Calculated properties

Formula  Space group  System  Functional  Result
La6ZnCuAl6Si4  P-62m  -  PBEsol  density of states within about 0.4 eV of the Fermi level 0.450 states/eV per atom
IrCo4Ni2  R3m  (0001)-plane biaxial strain: -1%  PBEsol+DMFT  calculated band gap 0.0 eV